DFT results

Within PBE, ScAlAs2 in No. 156 (at 4 gigapascals) is found to have a theoretical band gap of 1.48 eV.
Within PBEsol, SrAl2TiO6 in No. 155 is found to have a volume of 10.0 Å³/atom.
Si3Ge2C3 in No. 35 was studied in mBJ, where its theoretical band gap equals 0.17 eV.
NbSi2 in Cmcm (on the lattice of ZrSi2) was studied in r2SCAN, where its mean distance to the nearest neighbour equals 2.603 Å and its mean distance from the Nb site to its 10 nearest neighbours equals 2.815 Å.